Q: What does DFT-LDA give for Al2N5Sc2Y (space group C2/m, monoclinic) (remark: doubtful: it includes the strain energy of another functional's geometry)?
A: The mixing energy relative to YSc4N5 and YAl4N5 in the I4/m structure is 64.91 meV per atom.